Computed values

## C28H24N2S2 in P-1
r2SCAN+rVV10 results
heat of formation: 0.03 eV atom⁻¹

## PbTe2 in Pnnm, orthorhombic
r2SCAN+rVV10 results
heat of formation: -0.22 eV atom⁻¹

## BaVO3 in C2221
r2SCAN+U results
heat of formation: -2.91 eV atom⁻¹

## MgAgAl3 in P2_1/m, monoclinic
r²SCAN results
heat of formation: -0.01 eV atom⁻¹

## Ba2PdAuSb2 in P-6m2
r2SCAN+rVV10 results
heat of formation: -1.05 eV atom⁻¹

## LiAcOTe in P4/nmm, tetragonal
r²SCAN results
heat of formation: -2.52 eV atom⁻¹

## CsK2Cu2F7 in I4/mmm
r²SCAN results
heat of formation: -2.43 eV atom⁻¹

## ScAl2Sn in I4/mmm, tetragonal
r²SCAN results
heat of formation: -0.34 eV atom⁻¹

## LaNiSi in P21/c
r²SCAN results
heat of formation: -0.76 eV atom⁻¹

## NaCaB5O6(OH)6·5H2O in P-1
r2SCAN+rVV10 results
heat of formation: -1.76 eV atom⁻¹

## TlCr3O8 in C2/m, monoclinic
r2SCAN+U results
heat of formation: -1.77 eV atom⁻¹

## RbAu4TlP2 in I-4, tetragonal
r2SCAN+rVV10 results
heat of formation: -0.16 eV atom⁻¹

## PaUO4 in P4/mmm, tetragonal
r2SCAN+U results
heat of formation: -3.84 eV atom⁻¹

## NiIr2Zn in C2/m, monoclinic
r²SCAN results
heat of formation: -0.10 eV atom⁻¹

## PtS2Cl6 in P-1, triclinic
r2SCAN+rVV10 results
heat of formation: -0.46 eV atom⁻¹

## Cs4CoCl6 in Cc
r2SCAN+U+rVV10 results
heat of formation: -1.92 eV atom⁻¹

## AgCo4Se8 in F-43m, cubic
r²SCAN results
heat of formation: -0.27 eV atom⁻¹

## PbFePuO6 in P-31c, trigonal
r2SCAN+U results
heat of formation: -1.97 eV atom⁻¹

## Rb4Sm3BiS8 in R-3m, rhombohedral
r2SCAN+rVV10 results
heat of formation: -1.85 eV atom⁻¹

## Rh3Ir2Pt in P4/mmm, tetragonal
r²SCAN results
heat of formation: -0.04 eV atom⁻¹

## Hf2Rh3 in C2/m, monoclinic
r²SCAN results
heat of formation: -0.95 eV atom⁻¹

## La2Pt2Au in P4/mbm, tetragonal
r²SCAN results
heat of formation: -1.13 eV atom⁻¹

## ordered NpOBr0.5Cl0.5 in P4mm, tetragonal
r2SCAN+U results
heat of formation: -3.06 eV atom⁻¹

## TlHg3Sb2Br3 in Pbcm, orthorhombic
r2SCAN+rVV10 results
heat of formation: -0.46 eV atom⁻¹